Calculations on Cs$_{4}$Tl$_{4}$Te$_{4}$SeS (space group P$\bar{1}$) with optB88-vdW (remark: doubtful: it includes the strain energy of another functional's geometry) yield a mixing energy relative to Cs$_{2}$Tl$_{2}$Te$_{2}$S and Cs$_{2}$Tl$_{2}$Te$_{2}$Se in the C2/m structure of 0.714 meV/atom.